First-principles data

crystal; system; theory; remark; Hf 4f7/2 binding energy shift relative to the substrate peak [eV]
hydroxylated monoclinic HfO2(-111), with 2.3 terminal OH and 2.3 bridging OH per nm²; "surface Hf atom (bonded to 6 O, and to Cl of the adsorbate; 1.8 Å below the adsorbate-free surface's top heavy atom; one of 3 alike) beside the adsorbed product of the step O-H* + MoCl5 → O-MoCl4* + HCl, coverage 0.76 per nm²"; PBEsol ΔSCF on r²SCAN+rVV10 geometries; "its lab check passed, but had no case like this; the product may have lower forms; less sure for a transition metal in a compound"; 0.21